Simulation summary

With r2SCAN, we obtain for the (10-11) surface of TiMoN2 [P-6m2] a surface energy of 2.40 J/m2.
With r2SCAN, we obtain for the Ge1 Ta3 Te6(010) surface [No. 62] (remark: on (010), O next to Te, H to Ta) an energy of H2O's fragments side by side in r2SCAN of 2.14 eV.
With r²SCAN+U, we obtain for PrMoO4 [C2/c] a bulk modulus of 141 GPa.
With HSE06, we obtain for orthorhombic BiSbSe$_{3}$ [No. 62] a theoretical band gap of 1.32 eV.